Calculations on GaAlN2 in P3m1 with r2SCAN+rVV10 yield a phonon thermal conductivity κph in the direction where it is highest, from the Boltzmann equation with r2SCAN at 300 K of 220.40 W m⁻¹ K⁻¹.